{"compound": "tetragonal Al5NiPd4", "space_group": "No. 123", "method": "r²SCAN", "absorption cross section per particle volume (C_abs/V) for a small sphere immersed in water, 400 to 700 nm [μm²/μm³]": 31, "absorption cross section per particle volume (C_abs/V) for a small sphere immersed in water, 700 to 1350 nm [μm²/μm³]": 2.4}